Calculated properties

Ag2SiO5 (space group P21) / r2SCAN / net magnetic moment 0.00 μB per atom
ZnCo (space group R-3m) / r2SCAN / bulk modulus 150 GPa
Ba3MoS6 (space group P21/c) / r2SCAN / net magnetic moment 0.00 μB per atom
NdPO4 (space group P21/c) / r2SCAN (remark: 4f levels left out) / calculated band gap 6.34 eV
CrTiAs (space group P-62m) / anisotropic Eliashberg theory in PBEsol / superconducting temperature by anisotropic Eliashberg theory 0.0 K
PdB (space group P-1) / r2SCAN / density 8.50 g/cm³ / energy above competing phases 104 meV/atom / cohesive energy 5.25 eV/atom / states at Fermi level 0.26 per eV per atom
MoCoN2(10-10) (space group P63/mmc), spin-unpolarized / PBEsol / surface energy 2.32 J/m²
In2AlN2 (space group P21/c) / r2SCAN / net magnetic moment 0.00 μB per atom
CuMoF5 (space group C2/c) / HSE06 / largest atomic moment 1.68 μB / magnetisation 0.00 T
WHgI6 (space group P-1) / r2SCAN+rVV10 / formation energy -0.18 eV per atom
AlAu3 (space group Cmcm) / the learned potential PET-MAD, at its own relaxed structure and not DFT's / volume in a learned potential, at its own relaxed structure 17.23 Å³ per atom / formation energy in a learned potential, at its own relaxed structures -0.223 eV per atom / energy above rivals in a learned potential, at its own relaxed structures 18 meV per atom
Ag2HgZnCl4 (space group I-42m) / G0W0@HSE06 / least direct gap by G0W0 from HSE06 4.85 eV / excess of the least direct gap over the band gap by G0W0 from HSE06 0.98 eV
Sc2Te2S (space group Fddd) / r2SCAN+rVV10 / formation energy -1.68 eV per atom
IrLa2CaO6 (space group P2/c) / r2SCAN / volume 15.4 Å³ per atom
MoTa2N5 (space group Cmcm) / r2SCAN / formation energy -0.87 eV per atom
CuCoS4C4N4 (space group P2/m) / r2SCAN+rVV10 (remark: the magnetic order is undecided) / largest atomic moment 0.94 μB / magnetisation 0.10 T / lead of parallel spins over the best other order -2 meV per magnetic atom
Mn5Nb2Ti3 (space group R-3m) / r2SCAN / largest atomic moment 2.85 μB / magnetisation 0.26 T / size of the spin polarisation at Fermi level 8 %
Ru3TiO6 (space group P21/c) / r2SCAN+U / largest atomic moment 0.90 μB / magnetisation 0.00 T / size of the spin polarisation at Fermi level 0.00 %
ScFe2SbS5 (space group P21/c) / r2SCAN+rVV10 / density 4.21 g/cm³ / energy above competing phases 104 meV/atom / cohesive energy 4.44 eV/atom
KCN (potassium cyanide) (space group P4/mmm) / r2SCAN / electronic permittivity by r2SCAN 2.67
TaTi15N16S8 (space group P3m1) / r2SCAN / density 4.72 g/cm³ / energy above competing phases 33 meV/atom / cohesive energy 6.06 eV/atom / states at Fermi level 0.10 per eV per atom
luzonite-type Ga3InP4 / r2SCAN / volume 21.6 Å³ per atom
LiWO3 (space group Pnma) / r2SCAN+U / largest atomic moment 0.42 μB / magnetisation 0.00 T / lead of parallel spins over the best other order -16.5 meV per magnetic atom
ZnLa2O2(001) (space group I4/mmm) / r2SCAN / surface energy 0.75 J/m²
Cd3Pr2Sb4 (space group I4/mmm) / r2SCAN+rVV10 / volume 31.3 Å³ per atom
Ba4As2Te (space group Pnma) / r2SCAN+rVV10 / formation energy -1.57 eV per atom
Ag2Mo3Si5 (space group P4/nmm) / r2SCAN / density 7.40 g/cm³ / energy above competing phases 119 meV/atom / cohesive energy 4.85 eV/atom / states at Fermi level 0.29 per eV per atom
TeS5 (space group C2) / r2SCAN+rVV10 / shear modulus 9 GPa / Young's modulus 23 GPa
Zr2Ge (space group Fddd) / r2SCAN / volume 20.1 Å³ per atom
IrNiBaRbO6 (space group R-3m) / HSE06 / calculated band gap 1.88 eV
SrCuMn2O5 (space group P1) / r2SCAN+U (remark: the magnetic order is undecided) / net magnetic moment 0.01 μB per atom
AlGaAg2O4 (space group P2/c) / r2SCAN / calculated band gap 1.30 eV